Crystal, Space group, Functional, Bulk elastic modulus [GPa]
Ca2AgSn3, "Cm, monoclinic", r2SCAN meta-GGA, 48
V2Co3Zn2, "R-3m, rhombohedral", r2SCAN meta-GGA, 165
SrMgRhCu, "R3m, rhombohedral", r2SCAN meta-GGA, 51
YCuO3, "Pnma, orthorhombic", r2SCAN meta-GGA, 140
K3VO2(SO4)2, "P2_1, monoclinic", r2SCAN meta-GGA, 24
Sc3Ag2Al7, R-3m, r2SCAN meta-GGA, 98
NaHSO4·H2O, "Cc, monoclinic", r2SCAN meta-GGA, 28
Ba2OTe, Cmcm, r2SCAN+rVV10, 38
Zn3Ti2O7, Cmc21, r2SCAN meta-GGA, 171
Ca9In4N, I4/m, r2SCAN meta-GGA, 32
W2FePt, P4/mmm, r2SCAN meta-GGA, 271
Pd2Ga, P63/mmc, r2SCAN meta-GGA, 169
CoUS3, "Pnma, orthorhombic", r2SCAN meta-GGA, 84
CaIrGe2, "Cmcm, orthorhombic", r2SCAN meta-GGA, 76
Pt6AgIn8, R-3, r2SCAN meta-GGA, 124
NbMoGe4, C2/m, r2SCAN meta-GGA, 163